At the DFT (PBEsol) level, IrAg (space group P-6m2) (on the lattice of CoAg) shows a N(E) within ~0.2 eV of EF of 1.211 states/eV per atom and an average Fermi velocity of 3.180 10⁵ m/s. At the HSEsol level, ordered Mg0.25Cd0.5Zn0.25O (space group P3m1) (-3% biaxial strain parallel to (0001)) shows a calculated minimum direct band gap of 1.236 eV. According to DFT (PBEsol), Ti2Rh5Co2Al5 (space group P4mm) has a N(E) within ~0.4 eV of EF of 0.565 states/eV per atom, an electron spin polarization in an energy window around EF of 2.44 % and a maximum site-projected spin moment of 0.348 Bohr magnetons. At the r2SCAN+D3(BJ) level, InGaSe2 (space group R3m) (remark: without LO-TO splitting) shows a highest phonon wavenumber at q = 0 (without LO–TO splitting) of 274 cm⁻¹. At the GFN1-xTB (tight binding) level, GeSi2N4 (space group Pm) (-3.6% biaxial strain parallel to (100)) shows a cell volume per atom of 11.3 Å3/atom. At the DFT-LDA level, Ge3Si7 (space group Cm) shows a calculated bandgap of 0.43 eV. Measurements on Si0.7Ge0.3 (alloy, amorphous) find an optical gap of 1.55 eV (film, hydrogenated (a-Si1-xGex:H), glow discharge). According to DFT-LDA, ordered In1.5Ga0.5O3 (space group R3) (sheared by +3% between the [11-20] and [0001] axes) has an electron effective mass of 0.14 mₑ. At the PBE+D3(BJ) level, 1T-TiSe2 (space group P-3m1) (-3.6% biaxial strain parallel to (0001)) shows a lowest zone-center optical phonon frequency (negative if imaginary) of 140.5 cm⁻¹.